DFT results

Crystal	Space group	Theory	Remark	Result
Ba2CrNbS4O2	I4/mmm	r2SCAN	not the ground state	mean atomic volume 19.4 A^3/atom
Rh4Sn7Pb	P-43m	PBEsol	-	G_VRH 34.48 GPa; Hill Young's modulus E_H 93.75 GPa; frequency of the highest optical mode at Γ in the computed cell 185.5 cm⁻¹; mixing energy relative to RhSn2 and RhPb2 in the Fm-3m structure 6.024 meV atom⁻¹; Poisson's ratio (Hill) 0.359; polycrystalline longitudinal elastic wave velocity v_l 4.091 km/s